DFT results

Mg-Ti-Au compound MgTiAu$_{4}$ (space group Cmmm) by PBEsol+DMFT → largest long-lived d-shell local moment in the paramagnetic state 0.140 μB, highest instantaneous on-site magnetic moment of the d electrons 1.640 μB, m*/m$_{band}$ 1.127
Ti8Al2CN5 (space group P-3m1) by PBEsol+DMFT → largest long-lived d-shell local moment in the paramagnetic state 0.076 μB, highest instantaneous on-site magnetic moment of the d electrons 1.540 μB